{"compound": "OH adsorbed on hydroxylated monoclinic ZrO2(001), with 7.5 bridging OH per nm²", "system": "coverage 0.93 per nm², intact", "method": "ωB97M-V//r2SCAN+rVV10", "remark": "not checked against measurements", "adsorption energy (negative if bound) [eV]": -1.12}
{"compound": "reaction MoH2(EtCp)2* → MoH2(cyclo[C(CHCH3)CHCHCHCH])(EtCp)* + H* on Mo(110) precovered with 9.1 H per nm²", "system": "1.75 nm² cell", "method": "harmonic transition-state theory on optB88-vdW//rev-vdW-DF2", "remark": "the same calculation in rev-vdW-DF2 missed its lab check on clean surfaces' barriers; an adsorbate's ring lies on the surface, and has nearly left its metal; may be too fast, as any rise to the separated fragments isn't counted", "log10(k_1/s⁻¹), forward step, T = 200 °C": 6.3, "log10(k_1/s⁻¹), forward step, T = 300 °C": 7.4, "log10(k_1/s⁻¹), forward step, T = 400 °C": 8.2}